| crystal | space group | system | method | remark | result | experiment |
|---|---|---|---|---|---|---|
| HfZr | P$\bar{6}$m2 | - | PBEsol | doubtful: it includes the strain energy of another functional's geometry | ΔE$_{f}$ 0.01 eV per atom | - |
| GaCo | - | (110) film, about 12 Å thick, with Hf for the outermost Ga | PBE | - | electronic density of states near the Fermi level (within about 0.2 eV) 0.636 states/eV per atom; electron spin polarization in an energy window around E$_{F}$ -2.61 %; largest atomic spin magnetic moment 0.128 μ_B | - |
| CuZn3 | P63/mmc | (0001) surface, 8.6 Å film | PET-OMAD-S (machine-learned potential) | - | specific surface energy 1.05 J/m² | - |
| Pb$_{2}$FeNbO$_{6}$ | Pmm2 | - | r2SCAN | not the ground state; doubtful: it relaxed to a cell whose proportions differ from the given one's by over 8% | ΔE$_{f}$ -1.96 eV per atom | - |
| SnGeSTe | R3m | - | PBEsol | - | calculated VBM–CBM gap 0.16 eV | - |
| NiCuAl | P3m1 | (11-20) surface, 4.0 Å film | PBE | - | specific surface energy 1.56 J/m² | - |
| FeNiB$_{2}$ | Pmn2$_{1}$ | (100) facet, 4.6 Å film | RPBE | doubtful | electronic density of states near the Fermi level (within about 0.2 eV) 0.513 states/eV per atom | - |
| Sc$_{2}$InN$_{3}$ | Immm | (010) facet, 4.6 Å film | r2SCAN | - | specific surface energy 1.13 J/m² | - |
| HfTiO$_{4}$ (hafnium titanate) | P$\bar{4}$2$_{1}$m | (100) facet, 7.1 Å film | PBE | - | electron affinity (EA) 4.98 eV | - |
| In$_{5}$P$_{3}$Sb$_{2}$ | I$\bar{4}$m2 | (100) facet, 4.3 Å film | PBEsol | - | mean nearest-neighbour (NN) spacing 2.552 Å; slab thickness between the outermost nuclei 4.173 Å; minimum atomic pair distance r$_{min}$ 2.476 Å | - |
| ZrTa5C6 | P-3m1 | neutral C vacancy (site 1 of 3), 48-atom cell, from the pure elements | SevenNet-l3i5 (machine-learned potential) | - | ΔE$_{f}$ 0.58 eV | - |
| hexagonal close-packed zirconium | - | (0001) facet, 15.4 Å film | optB88-vdW | - | electronic density of states near the Fermi level (within about 0.2 eV) 1.282 states/eV per atom | - |
| schreibersite (triiron phosphide) | - | neutral P antisite on the Fe site (next to 12 Fe and 2 P), 32-atom cell, Fe-rich | PBEsol | - | ΔE$_{f}$ 1.84 eV | - |
| Sc$_{2}$TaNbO$_{8}$ | P2 | neutral interstitial Cu atom, 24-atom cell | PBE | - | calculated widest DOS gap near the Fermi level E$_{F}$ 1.455 eV; calculated E$_{LUMO}$ − E$_{HOMO}$ 0.000 eV | - |
| Hg$_{2}$STe | P3m1 | (11$\bar{2}$0) facet, 6.6 Å film | PBEsol | - | specific surface energy 0.14 J/m² | - |
| zinc-blende aluminum phosphide | - | - | PBE+D3(BJ) | - | effective mass of electrons 0.32 m0 | - |
| Co3Cu2 | P-3m1 | - | PBEsol | - | ΔE$_{f}$ 0.03 eV per atom | - |
| trigonal tellurium | - | neutral interstitial Li atom, 27-atom cell, from the pure elements | PET-OMat-S+D3(BJ) (machine-learned potential) | - | ΔE$_{f}$ -0.74 eV | - |
| InScO$_{3}$ | P3m1 | (11$\bar{2}$0) facet, 10.1 Å film | HSE06 | - | calculated VBM–CBM gap 3.02 eV | - |
| Sn$_{2}$Si$_{3}$C$_{2}$Ge$_{3}$ | R3m | - | PET-MAD-S 1.6 (machine-learned potential) | - | volume 19.1 Å³ per atom | - |
| MoGeSi | I4mm | (100) facet, 8.2 Å film | LDA | - | calculated VBM–CBM gap 0.00 eV | - |
| Cd$_{3}$Se$_{2}$Te | P3m1 | - | PBE | - | volume 31.9 Å³ per atom | - |
| trirutile-type magnesium tantalate | - | (001) facet, 4.6 Å film | PBE | - | ionization potential 7.38 eV | - |
| zinc-blende aluminum arsenide | - | (110) facet, 10.0 Å film | r2SCAN | - | electron affinity (EA) 4.45 eV | AlAs (zincblende, F-43m): electron affinity 3.5 eV (298 K) |